Simulation summary

crystal	case	method	remark	quadrupole coupling C_Q of ¹⁷O [MHz]
a-InGaZnO<sub>4</sub> cooled at a rate of 3 × 10¹² K/s	O atom (bonded to 3 In and 1 Ga; to 2 In and 1 Ga without the defect; 2.59 Å from the defect) at interstitial H (charge -1; as H on metal; nearest metals Zn at 1.8 Å, In at 2.0 Å, Zn at 2.1 Å, Ga at 3.1 Å and Ga at 3.4 Å)	LAK on r²SCAN geometries	such values missed their lab check; a learned potential made the glass; usually not the lowest form at this charge; includes a lasting rearrangement of the glass	3.60